Calculated properties

r2SCAN-D4//PBE0-D3(BJ) predicts that the gas-phase reaction SMe2 → SMe + Me (remark: not checked against measurements) has a bond dissociation enthalpy, ΔH_298 of 281.5 kJ mol⁻¹.

LAK + Landauer transport predicts that the fcc Rh(111) / 7 atomic planes of N-terminated WC-type TaN(0001) / fcc Rh(111) junction (listed from the bottom up, matched at 16:13:16 surface cells, strained by up to 1%, each crystal's close-packed rows turned from the last one's by 14° then 14°, the two leads twinned) (remark: the same calculation in r2SCAN missed its lab check on sharp joins of pure metals; an idealized interface) has an area-specific resistance of 9.44 fΩ m², a ⟨R⟩, average electron reflection probability of 95.5 % and a Landauer conductance per unit area of 0.1012 ×10¹⁵ S/m².

r2SCAN predicts that WC (#187) (WC-type, uniaxial tension along [10-10], other stress components relaxed) (remark: not checked against measurements) has an engineering strain at the peak of the tensile stress–strain curve of 22.5 %.

transition-state theory on optB88-vdW//r2SCAN+rVV10 predicts that tetraisopropoxohafnium adsorbed on amorphous MoO3, OH coverage 4.1 nm⁻² (native MoOx model) (1.46 nm² supercell, gas pressure 10 Pa) (remark: not checked against measurements; includes a rearrangement of the surface; one patch of a glass that a learned potential made) has a log10 of the equilibrium fractional coverage by the intact molecule at 250 °C, ignoring reactions of 0.0.

PBEsol gives the band of the Hf-O stretch of O bonded to Hf and Si (mixed with the skeletal bend at Si bonded to three C and O; one mode per cell) at the reacting site after the step O-H* + SiMe3Cl → O-SiMe3* + HCl on hydroxylated m-HfO2(-111) (2.3 terminal OH and 2.3 μ-OH per nm²) (cell covering 1.3 square nanometres) (remark: the product may have lower forms) a mean bond length ⟨r⟩ of the stretching bonds of 2.013 Å.

a collision-limit estimate on ωB97M(2)//PBE0-D3(BJ) with Lindemann falloff predicts that the gas-phase reaction TaI5 → TaI4 + I (remark: not checked against measurements) has a log₁₀ kub (s⁻¹), upper bound at T = 300 °C and p(N2) = 100 Pa of -0.7.

transition-state theory on optB88-vdW//r2SCAN+rVV10 gives the reaction C4H9S* → C4H8 + S* + H* at a full inhibitor layer of butanethiol (bound by BuSH + OH* → C4H9S* + H2O; 4.1 per nm²) on amorphous WO3 with 4.1 OH per nm² (a model of tungsten's native oxide) (1.46 nm² cell) (remark: r2SCAN+rVV10 missed its lab check on layers' densities and losses; one patch of a glass that a learned potential made) an Arrhenius activation energy in the forward direction at 250 °C of 1.57 eV, a log10 of the forward rate constant in s⁻¹ at 250 °C of -2.4, a log10 of the rate constant of the reverse reaction in s⁻¹ at 250 °C of 4.3, an EA (Arrhenius) for volatile product desorption at 250 °C of 0.56 eV and a log10 k in s⁻¹ for the product desorption step at 250 °C of 11.3.

LAK on r2SCAN geometries predicts that an In atom (bonded to 6 O; 3.70 Å from the defect) at an O vacancy holding one H (charge +1; as H on metal; the missing O was bonded to 1 In, 1 Ga and 2 Zn; nearest metals Ga at 1.9 Å, In at 2.3 Å, Zn at 2.6 Å, Zn at 3.1 Å and In at 3.6 Å) in amorphous InGaZnO4 (remark: such values missed their lab check, which had only other elements; a learned potential made the glass; includes a lasting rearrangement of the glass) has a C_Q(¹¹⁵In) of -142 MHz.

ωB97M-V//ωB97X-D3(BJ) gives the gas-phase ligand exchange Mo(CH2CHCH2)Cp(CO)2 + SiH2Cl2 → MoCpCl(CO)2 + SiH2ClCH2CHCH2 a transmission coefficient κ (Eckart tunneling, highest TS, 100 °C) of 1, a transmission coefficient κ (Eckart tunneling, highest TS, 200 °C) of 1, a transmission coefficient κ (Eckart tunneling, highest TS, 300 °C) of 1 and a transmission coefficient κ (Eckart tunneling, highest TS, 400 °C) of 1.

a collision-limit estimate on ωB97M-V//PBE0-D3(BJ) predicts that the gas-phase reaction RhCp(CO)(NMe3) → RhCp(CO) + NMe3 (remark: not checked against measurements; a ground state's spin is unsure) has an upper bound on log10(k∞/s⁻¹) at 200 °C of 3.8, an upper bound on log10(k∞/s⁻¹) at 300 °C of 6.5 and an upper bound on log10(k∞/s⁻¹) at 400 °C of 8.3.

binary-encounter-Bethe (BEB) theory on Hartree-Fock orbitals with an ωB97M-V threshold predicts that gaseous HfCl3(NHtBu) (name: (tert-butylamido)trichlorohafnium) (remark: not checked against measurements; Hartree-Fock's electronic state may differ from DFT's) has a maximum total electron-impact ionization cross section of 24.6 Å² and an incident electron energy at maximum ionization cross section of 75 eV.

ωB97M-V//ωB97X-D3(BJ) gives the gas-phase dissociative electron attachment e⁻ + InF(OH) → In(OH)⁻ + F (remark: not checked against measurements) a thermochemical reaction threshold ΔE(0 K) of 2.81 eV.

a collision-limit estimate on CCSD(T)//PBE0-D3(BJ) gives the gas-phase reaction CH3I → CH2I + H (remark: not checked against measurements) an upper bound on log10(k∞/s⁻¹) at 200 °C of -29.2, an upper bound on log10(k∞/s⁻¹) at 300 °C of -21.0 and an upper bound on log10(k∞/s⁻¹) at 400 °C of -15.3.

r2SCAN gives an ordered alloy with As substituting for 1 of 8 Si atoms in Si (#227) (neutral Si7As supercell, space group P-43m, uniaxial tension along [111], all other stress components relaxed) an ε_trans (⊥ load, ⊥ [1-10]) at ε_axial = +15% of -2.4 %, an ε_trans (⊥ load, ⊥ [1-10]) at ε_axial = +17.5% of -2.6 %, an ε_trans (⊥ load, ⊥ [1-10]) at ε_axial = +20% of -2.7 %, an ε_trans (⊥ load, ⊥ [1-10]) at ε_axial = +22.5% of -2.7 % and an ε_trans (⊥ load, ⊥ [1-10]) at ε_axial = +25% of -2.7 %.

scalar-relativistic r2SCAN predicts that an isolated pair of neutral H and B atoms (lowest electronic state found, classical scattering by the repulsive part of the potential, B striking H at rest, by laboratory energy) (remark: not checked against measurements) has an elastic stopping cross section at 1172 eV of 64.4 eV Å², an elastic stopping cross section at 3517 eV of 59.4 eV Å² and an elastic stopping cross section at 11724 eV of 40.7 eV Å².

r2SCAN gives a Zn atom (bonded to 5 O; to 4 O without the defect; 2.92 Å from the defect) at an O vacancy (charge 0; the missing O was bonded to 2 In and 2 Zn; nearest metals Zn at 2.1 Å, In at 2.3 Å, Zn at 2.3 Å, In at 2.5 Å and Zn at 2.9 Å) in amorphous In-Ga-Zn oxide (In:Ga:Zn = 5:1:6) (remark: not checked against measurements; a learned potential made the glass; it may ionize in a larger cell; with the core hole its sign may differ) an initial-state Zn 1s binding energy relative to the average for zinc in the defect-free film of -0.09 eV and an initial-state Zn 1s core-level binding energy shift relative to the same atom in the defect-free structure of -0.08 eV.